Computed values

| compound | symmetry | case | method | remark | result |
|---|---|---|---|---|---|
| Co2VP2O9 | I4cm | - | PBE+U | - | lattice constant a 9.081 Å; lattice constant c 9.116 Å |
| NiFeI4 | C2/m, #12 | - | rev-vdW-DF2 | - | mean distance from the I site to its 3 nearest neighbours 2.764 Å |
| Ti2Nb3Si3 | P63/mcm, #193 | - | DFT (PBEsol) | - | volume 15.3 Å³/atom |
| TiN | - | - | DFT (PBE) | - | density of states within about 0.2 eV of the Fermi level 0.424 states/eV per atom; mean Fermi velocity 7.038 10⁵ m/s |
| TaYBr2Cl6 | P1, #1 | uniaxial strain ∥ [001]: -0.5% | DFT (PBE) | doubtful | hole mass (harmonic mean over directions) 2.349 m_e |
| ordered Mg0.25Cd0.25Zn0.5Te | Cm, #8 | (001) biaxial strain, ε = -0.75% | r2SCAN meta-GGA | - | lattice constant a 14.66 Å; lattice constant b 4.410 Å; lattice constant c 7.817 Å; density 5.181 g/cm³; mean distance to the nearest neighbour 2.685 Å; shortest distance from Zn to its first shell of neighbours 2.641 Å |
| ordered Si0.5Ge1.5N2O | P1, #1 | - | GW (G0W0 from PBEsol) | - | calculated smallest direct gap 5.059 eV |
| TiMo2S5Se | P3m1, #156 | - | DFT-LDA | - | density of states within about 0.2 eV of the Fermi level 0.207 states/eV per atom |
| ordered Ba0.5Sr0.5ZrO3 | Amm2, #38 | (100) biaxial strain, ε = -3% | MACE-MPA-0 (machine-learned potential) | - | energy relative to the unstrained cell 29.88 meV/atom; mean in-plane stress, positive in tension -11.39 GPa |
| Nb6CP5 | P2/m, #10 | at a pressure of 9 GPa | DFT-LDA | - | calculated band gap 0.00 eV |
| NbZrN2 | Pmma, #51 | - | r2SCAN meta-GGA | - | density of states within about 0.4 eV of the Fermi level 0.395 states/eV per atom |
| α-AlLiO2 | - | - | DFT (PBE) | - | lowest optical phonon at the zone centre (negative if imaginary) 235.8 cm⁻¹; mean electronic relative permittivity 3.096 |